First-principles data

At the r2SCAN+rVV10 level, a C atom (in C9H17N2Zr; bonded to 3 H and N; one of 4 alike) of the adsorbed product of the step Si-H* + ZrCp(NMe2)3 → Si-Zr(C5H5)(NMe2)2* + HNMe2 on Si(100)-(2×1), with one H on each dimer atom (coverage 0.85 per nm²) (remark: the product may have lower forms) shows a length of the shortest carbon–hydrogen bond of 1.09 Å, a max. C-H bond distance of 1.10 Å, a C–N bond length of 1.45 Å and a height h above the top non-H atom of the adsorbate-free slab of 3.7 Å.
According to r2SCAN+rVV10, a C atom (in C8H26HfN4; bonded to 3 H and N; one of 8 alike) of reacted Hf(NMe2)4 (turned into C8H26HfN4 (with H2 from the slab, on O)) on AlN(0001) with 75% OH and 25% H$_{2}$O on the top-layer Al sites (areal coverage of 1.00 per square nanometer) (remark: the slab has an unscreened polarization field; the surface is metastable, as it has a lower form; other products may be lower) has a length of the shortest carbon–hydrogen bond of 1.09 Å, a max. C-H bond distance of 1.10 Å, a C–N bond length of 1.45 Å and a height h above the top non-H atom of the adsorbate-free slab of 5.1 Å.
According to r2SCAN+rVV10, a C atom (bonded to 2 H, C and Zn; C-C 1.53 Å, C-Zn 1.96 Å) of intact adsorbed ZnEt2 on fluorinated ($\bar{1}$11) face of monoclinic-phase HfO$_{2}$ carrying 18.3 fluorine atoms per square nanometer (areal coverage of 0.76 per square nanometer) (remark: the surface is metastable, as it has a lower form; a bond of the surface opens) has a length of the shortest carbon–hydrogen bond of 1.09 Å, a max. C-H bond distance of 1.11 Å and a height h above the top non-H atom of the adsorbate-free slab of 0.8 Å.
At the r2SCAN+rVV10 level, a C atom (in C4H12HfN2; bonded to 3 H and N; one of 4 alike) of the adsorbed product of the step Hf(NMe2)3* → Hf(NMe2)2* + NMe2* (earlier: Hf(NMe2)4 dissociates at its bond to NMe2) on bare monoclinic-phase ZrO$_{2}$ ($\bar{1}$11) substrate (areal coverage of 0.75 per square nanometer) (remark: the product may have lower forms) shows a length of the shortest carbon–hydrogen bond of 1.09 Å, a max. C-H bond distance of 1.10 Å, a C–N bond length of 1.47 Å and a height h above the top non-H atom of the adsorbate-free slab of 2.0 Å.
At the r2SCAN+rVV10 level, a C atom (bonded to 2 H, N and C; one of 6 alike) of intact adsorbed Ta(NtBu)(NEt2)3 on Ru(0001) (clean surface) (areal coverage of 0.63 per square nanometer) shows a length of the shortest carbon–hydrogen bond of 1.08 Å, a max. C-H bond distance of 1.10 Å, a C–N bond length of 1.48 Å, an interatomic distance between bonded C atoms of 1.52 Å and a height h above the top non-H atom of the adsorbate-free slab of 3.3 Å.
At the r2SCAN+rVV10 level, a C atom (bonded to 2 H, O and C; one of 3 alike) of intact adsorbed (3-aminopropyl)triethoxysilane on Mo(110) (clean surface) (areal coverage of 0.65 per square nanometer) shows a length of the shortest carbon–hydrogen bond of 1.09 Å, a max. C-H bond distance of 1.10 Å, a C–O bond length of 1.47 Å, an interatomic distance between bonded C atoms of 1.50 Å and a height h above the top non-H atom of the adsorbate-free slab of 3.2 Å.
According to r2SCAN+rVV10, a C atom (in C2H6N; bonded to 3 H and N; one of 2 alike) of the adsorbed product of the step SiH(NMe2)3 → SiH(NMe2)2* + NMe2* on clean wurtzite ZnO(10$\bar{1}$0) (areal coverage of 0.75 per square nanometer) (remark: the product may have lower forms) has a length of the shortest carbon–hydrogen bond of 1.09 Å, a max. C-H bond distance of 1.10 Å, a C–N bond length of 1.46 Å and a height h above the top non-H atom of the adsorbate-free slab of 2.4 Å.